Calculated properties

According to r2SCAN, Rh2IrTe6 (C2/m, monoclinic) has a calculated density of 8.90 g/cm^3, a decomposition energy (negative if stable) of 0 meV per atom, a cohesive energy of 3.94 eV/atom and a total density of states (TDOS) at EF of 0.17 per eV per atom.
At the r²SCAN+rVV10 level, K2Cd6Sn3 (P-62m, hexagonal) shows a net spin moment of 0.0 μB/atom.
According to r2SCAN, TiWN2 (Pnma, orthorhombic) has a cell volume per atom of 10 Å³ per atom.
According to r2SCAN, Bi16CrSn15O56 (P-1) (remark: the magnetic order is undecided) has a largest atomic magnetic moment of 1.73 Bohr magnetons and a magnetization of 0.02 T.
At the r2SCAN level, Sc2MgHf (P-6m2) shows a percentage area of the main crystallographic form in the equilibrium habit of 32 % and an elongation of the crystal's equilibrium form of 1.1.
According to r2SCAN, barium zincate (BaZnO2) (Cmcm, orthorhombic) has a low-frequency dielectric constant of 17.
At the r²SCAN+rVV10 level, MgHg2CdSe4 (I-42m, tetragonal) shows a formation enthalpy of -0.6 eV/atom.
At the the study of a defect in DD-RSH-CAM (with r²SCAN's lattice and size correction) level, interstitial H in HgGa4Sb4Te (R3m) shows an E_f(H_i⁺) at the VBM (DD-RSH-CAM, relative to H2 gas) of 1.40 eV.
At the r2SCAN level, Sc5Ga6 (Cmmm, orthorhombic) (remark: the magnetic order is undecided) shows a net spin moment of 0.1 μB/atom.
According to PBEsol, Sr2Pt4In3 (Cmce, orthorhombic) has a calculated Eg of 0.0 eV.
At the r²SCAN+rVV10 level, a (12-32)-oriented Cs4CaF6 surface (R-3c, rhombohedral) shows an E_surf of 0.4 J/m^2.
At the r²SCAN+rVV10 level, Ag2Te2S (C2/m, monoclinic) shows a cell volume per atom of 27 Å³ per atom.